Within rev-vdW-DF2//r²SCAN+rVV10, a neutral N atom on Ge's site in Ge(001)-2x1:Cl (1.28 nm² cell) (remark: r2SCAN+rVV10 missed its lab check; includes a rearrangement of the surface) is found to have a segregation energy from the ninth atomic layer to the second atomic layer (negative if favourable) of -0.52 eV, a segregation energy from the ninth atomic layer to the third atomic layer (between the dimer rows) (negative if favourable) of 0.29 eV and a segregation energy from the ninth atomic layer to the fourth atomic layer (between the dimer rows) (negative if favourable) of 0.25 eV.

Within r²SCAN-D4/SMD//B3LYP-D4, the aqueous cleavage of the Ge-O bond of Ge(OH)F2-OSiH3 (a cluster model of SiGe's oxide) by HF2⁻ (3 further explicit waters, etchant at 1 mol/L, associative path) (remark: this method missed its lab check; the change with temperature is unreliable) is found to have a log10 of the Eyring rate per bond in s⁻¹ (80 °C, 1 mol/L of etchant) of 5.9.